{"formula": "bare Ru(0001) slab", "case": "reaction HfCp(NMe2)3 → Hf(C5H5)(NMe2)2* + NMe2* (HfCp(NMe2)3 = (cyclopentadienyl)tris(dimethylamido)hafnium) at a full inhibitor layer of 1,2,4-triazole (bound by triazole → C2H3N3*; 3.8 per nm²), less one molecule per cell,, lateral cell area 1.57 nm², under 10 Pa of gas", "xc": "transition-state theory on optB88-vdW//r2SCAN+rVV10", "remark": "not checked against measurements; an unconfirmed saddle; with estimated vibrations", "log10 of the rate constant of the reaction from the adsorbed state in s⁻¹ (250 °C)": -2.2}
{"formula": "clean TiN(100) surface", "case": "reaction MoCl5 → MoCl4* + Cl* at a full inhibitor layer of acetic acid (bound by AcOH → C2H3O2* + ½ H2; 5.6 per nm²), lateral cell area 1.78 nm², under 10 Pa of gas", "xc": "transition-state theory on optB88-vdW//r2SCAN+rVV10", "remark": "not checked against measurements; each molecule is taken to wait as the bound ion; from a constrained structure, not a true saddle; the adsorbed precursor is ionized, so this holds only at about one per cell; with estimated vibrations", "log10 of the rate constant of the reaction from the adsorbed state in s⁻¹ (400 °C)": -6.9}
{"formula": "amorphous SiO₂ with 4.1 OH/nm²", "case": "reaction O-H* + RuO4 → O-RuO3(OH)* at a full inhibitor layer of trimethoxy(propyl)silane (bound by Si(nPr)(OMe)3 + H* → SiC5H13O2* + CH4O; 2.8 per nm²), lateral cell area 1.45 nm², under 10 Pa of gas", "xc": "transition-state theory on HSE06-D3(BJ)//r2SCAN+rVV10", "remark": "not checked against measurements; an unconfirmed saddle; one patch of a glass that a learned potential made; the slab has a lower form; with estimated vibrations", "log10 of the rate constant of the reaction from the adsorbed state in s⁻¹ (250 °C)": -8.8}
{"formula": "Cu₂O(100) with 5.6 bridging OH/nm² (model of native copper oxide)", "case": "reaction [C5H7O2]* + MoCl5 → Cl* + [C5H7O2]MoCl4* at a full inhibitor layer of acetylacetone (enol) (bound by Hacac + OH* → C5H7O2* + H2O; 2.8 per nm²), less one molecule per cell,, lateral cell area 1.43 nm², under 10 Pa of gas", "xc": "transition-state theory on HSE06-D3(BJ)//r2SCAN+rVV10", "remark": "not checked against measurements; its electronic state is in doubt; with estimated vibrations", "log10 of the rate constant of the reaction from the adsorbed state in s⁻¹ (400 °C)": 1.1}
{"formula": "bare Co(0001)", "case": "reaction HfCp(NMe2)3 → Hf(NMe2)3* + C5H5* (HfCp(NMe2)3 = (cyclopentadienyl)tris(dimethylamido)hafnium), 0.84 nm² cell, gas at 10 Pa", "xc": "transition-state theory on optB88-vdW//r2SCAN+rVV10", "remark": "r2SCAN+rVV10 missed its lab check on sticking probabilities; crowded by its periodic images; from a constrained structure, not a true saddle; with estimated vibrations", "log10 of the rate constant of the reaction from the adsorbed state in s⁻¹ (250 °C)": 11.5}
{"formula": "amorphous TiO2 with 4.1 OH per nm²", "case": "reaction HfCl4 → HfCl4* (between the inhibitors) at a full inhibitor layer of 3-hexyne (bound by hexyne + H* → C6H11*; 2.7 per nm²), 1.46 nm² cell, gas at 10 Pa", "xc": "transition-state theory on optB88-vdW//r2SCAN+rVV10", "remark": "not checked against measurements; a lower path may exist; from a constrained structure, not a true saddle; one patch of a glass that a learned potential made; the top may be a constrained point on the way into the layer; with estimated vibrations", "log10 of the rate constant of the reaction from the adsorbed state in s⁻¹ (250 °C)": -1.7}
{"formula": "amorphous Ta2O5 with 4.7 OH per nm²", "case": "reaction O-[C4H12NSi]* + Hf(NMe2)4 → O-Hf(NMe2)3* + [C4H12NSi]NMe2 (Hf(NMe2)4 = tetrakis(dimethylamido)hafnium) at a full inhibitor layer of bis(dimethylamino)dimethylsilane (bound by SiMe2(NMe2)2 + H* → SiC4H12N* + C2H7N; 3.1 per nm²), less one molecule per cell,, 1.27 nm² cell, gas at 10 Pa", "xc": "transition-state theory on optB88-vdW//r2SCAN+rVV10", "remark": "not checked against measurements; from a constrained structure, not a true saddle; one patch of a glass that a learned potential made; other bonds change too; the slab has a lower form; the true top may be higher; with estimated vibrations", "log10 of the rate constant of the reaction from the adsorbed state in s⁻¹ (250 °C)": -7.4}
{"formula": "bare W(110)", "case": "reaction MoO2Cl2 → MoO2Cl* + Cl* at a full inhibitor layer of pyridine (bound by pyridine → C5H4N* + ½ H2; 4.7 per nm²), 1.48 nm² cell, gas at 10 Pa", "xc": "transition-state theory on optB88-vdW//r2SCAN+rVV10", "remark": "not checked against measurements; from a constrained structure, not a true saddle; the adsorbed precursor is ionized, so this holds only at about one per cell; the inhibitors move aside, over an unknown barrier; the top may be a constrained point on the way into the layer; with estimated vibrations", "log10 of the rate constant of the reaction from the adsorbed state in s⁻¹ (400 °C)": 3.1}
{"formula": "bare Mo(110) slab", "case": "reaction TaCl5 → TaCl4* + Cl* at a full inhibitor layer of aniline (bound by aniline → C6H6N* + ½ H2; 2.6 per nm²), lateral cell area 1.54 nm², under 10 Pa of gas", "xc": "transition-state theory on rev-vdW-DF2//r2SCAN+rVV10", "remark": "not checked against measurements; an unconfirmed saddle; the inhibitors move aside, over an unknown barrier; with estimated vibrations", "log10 of the rate constant of the reaction from the adsorbed state in s⁻¹ (400 °C)": -0.1}
{"formula": "bare Cu(111) slab", "case": "reaction Hf(OtBu)4 → Hf(OtBu)3* + OtBu* (Hf(OtBu)4 = tetrakis(tert-butoxo)hafnium) at a full inhibitor layer of butanethiol (bound by BuSH → C4H9S* + ½ H2; 6.1 per nm²), less one molecule per cell,, lateral cell area 1.48 nm², under 10 Pa of gas", "xc": "transition-state theory on optB88-vdW//r2SCAN+rVV10", "remark": "not checked against measurements; a surface atom is drawn up, over an unknown barrier; from a constrained structure, not a true saddle; with estimated vibrations", "log10 of the rate constant of the reaction from the adsorbed state in s⁻¹ (250 °C)": -28.4}
{"formula": "OH-terminated amorphous HfO₂ (6.7 groups/nm²) bearing Ru(dmbd)(CO)₂* formed from Ru(dmbd)(CO)₃ by CO elimination", "case": "reaction Ru(dmbd)(CO)2* + H2 → Ru(dmbd)(CO)(H2)* + CO, lateral cell area 1.19 nm², under 10 Pa of gas", "xc": "transition-state theory on optB88-vdW//r2SCAN+rVV10", "remark": "not checked against measurements; a higher saddle may lie on the way; one patch of a glass that a learned potential made; the ligand could probably leave far faster unaided; the precursor's own reaction is doubtful; the saddle covers only part of the step; with estimated vibrations", "log10 of the rate constant of the reaction from the adsorbed state in s⁻¹ (250 °C)": 0.0}
{"formula": "NH₂/NH-terminated amorphous Si₃N₄ (4.3 NH₂/nm², 4.3 NH/nm²)", "case": "reaction N-H* + Ru(tmm)(CO)3 → N-Ru(CO)3(tmm·H)* (Ru(tmm)(CO)3 = tricarbonyl(trimethylenemethane)ruthenium) at a full inhibitor layer of acetic acid (bound by AcOH + NH2* → C2H3O2* + NH3; 4.3 per nm²), lateral cell area 1.16 nm², under 10 Pa of gas", "xc": "transition-state theory on rev-vdW-DF2//r2SCAN+rVV10", "remark": "not checked against measurements; its edge-sharing tetrahedra may be unusually reactive; one patch of a glass that a learned potential made; other bonds change too; the slab has a lower form; with estimated vibrations", "log10 of the rate constant of the reaction from the adsorbed state in s⁻¹ (250 °C)": -12.2}
{"formula": "bare amorphous Al2O3", "case": "reaction Hf(NMe2)4 → Hf(NMe2)3* + NMe2* (Hf(NMe2)4 = tetrakis(dimethylamido)hafnium) at a full inhibitor layer of (dimethylamino)trimethylsilane (bound by SiMe3(NMe2) → SiC4H12N* + CH3*; 0.9 per nm²), 1.11 nm² cell, gas at 10 Pa", "xc": "transition-state theory on ωB97M-V//r2SCAN+rVV10", "remark": "not checked against measurements; an unconfirmed saddle; one patch of a glass that a learned potential made; with estimated vibrations", "log10 of the rate constant of the reaction from the adsorbed state in s⁻¹ (250 °C)": -3.2}
{"formula": "AlN(0001) fully covered by NH₂ and NH₃ in a 3:1 ratio, one per top Al site", "case": "reaction N-H* + Hf(MeCp)2Me2 → N-Hf(MeCp)Me2* + MeCpH (Hf(MeCp)2Me2 = dimethylbis(methylcyclopentadienyl)hafnium), lateral cell area 1.00 nm², under 10 Pa of gas", "xc": "transition-state theory on HSE06-D3(BJ)//r2SCAN+rVV10", "remark": "r2SCAN+rVV10 missed its lab check on sticking probabilities; a higher saddle may lie on the way; a lower path may exist; crowded by its periodic images; the polar slab has an unscreened field; with estimated vibrations", "log10 of the rate constant of the reaction from the adsorbed state in s⁻¹ (250 °C)": -12.7}